Simulation summary

| Formula | Symmetry | System | Functional | Remark | Result |
|---|---|---|---|---|---|
| LaZrAgN | Cmcm | - | DFT-r2SCAN | - | volume 19.6 Å³ per atom |
| Au-Cd compound Au$_6$Cd | R$\bar{3}$, rhombohedral | 5 GPa | DFT-PBEsol | - | calculated band gap 0.00 eV |
| Sr-Ir-In compound SrIr$_2$In$_9$ | P6/mmm, hexagonal | - | MACE-MPA-0 (machine-learned potential) | without LO-TO splitting | highest zone-center phonon 211 cm⁻¹ |
| TaNb$_6$VC$_4$ (tantalum niobium vanadium carbide) | P3m1, trigonal | - | DFT-HSE06 | - | calculated band gap 0.00 eV |
| HgZn$_4$SeTe$_4$ | Cm, monoclinic | 4.5 GPa | DFT-PBEsol | - | volume 25.9 Å³ per atom |
| Co2RuNi2Al5 | P4mm | - | SevenNet-l3i5 (machine-learned potential) | - | volume 12.3 Å³ per atom |
| Hg-Pt-Ga compound Hg$_2$Pt$_2$Ga | Immm, orthorhombic | - | vdW-DF2 | doubtful: it includes the strain energy of another functional's geometry | formation energy 0.08 eV per atom |
| hexagonal Sb$_2$Te | - | uniaxial [11$\bar{2}$0] strain of -3% | HSE06+D3(BJ) | - | density of states within about 0.2 eV of the Fermi level 0.084 states/eV per atom; energy relative to the unstrained cell 4.652 meV/atom; uniaxial stress, positive in tension -1.709 GPa |
| Cu$_3$AgAl$_4$O$_8$ (copper silver aluminum oxide) | R$\bar{3}$m, rhombohedral | - | AM05 | - | calculated smallest direct gap 1.804 eV |
| CuBa$_2$Fe$_2$N$_3$ (copper barium iron nitride) | C2/c, monoclinic | - | PBEsol+DMFT | - | calculated band gap 0.00 eV |
| B$_5$P$_2$AsSb$_2$ | R3m, rhombohedral | R3m chemical order, 0% hetero-pairs | DFT-r2SCAN | - | energy relative to the R3m order with 25% unlike pairs 1.688 meV/atom |
| Ta2WS4Se2 | P3m1 | - | HSE06+D3(BJ) | - | density of states within about 0.2 eV of the Fermi level 0.457 states/eV per atom |